DFT results

| Formula | Case | Method | Remark | Result |
|---|---|---|---|---|
| metal–ferroelectric–metal stack (P4mm KNbO<sub>3</sub> (001) film, VN (001) electrodes, short-circuited) | 17 cation planes thick, ending in KO, rock-salt VN strained to fit the film, started as one domain, polarity named as it started | r2SCAN+rVV10 | not checked against measurements; the film split into two opposed domains, so its polarization and field are only means | out-of-plane lattice strain in the center of the film relative to bulk under the same in-plane strain -0.8 % |
| a shorted capacitor of tetragonal (P4mm) KNbO3 (001) between Fe(001) electrodes | 17 cation planes thick, ending in KO, bcc Fe strained to fit the film, abrupt single-domain model | r2SCAN+rVV10 | not checked against measurements | out-of-plane lattice strain in the center of the film relative to bulk under the same in-plane strain -1.2 %; mean bulk cation–anion polar displacement along the out-of-plane direction 0.14 Å |
| short-circuited NiAl/PbZr<sub>0.5</sub>Ti<sub>0.5</sub>O<sub>3</sub>/NiAl (001) heterostructure with Ni-terminated NiAl and with PbZr<sub>0.5</sub>Ti<sub>0.5</sub>O<sub>3</sub> in the tetragonal P4mm phase | 17 cation planes thick, ending in (Zr,Ti)O2, ordered alloy, CsCl-type NiAl strained to fit the film, abrupt single-domain model | r2SCAN+rVV10 | not checked against measurements | out-of-plane lattice strain in the center of the film relative to bulk under the same in-plane strain -1.1 %; mean bulk cation–anion polar displacement along the out-of-plane direction 0.42 Å |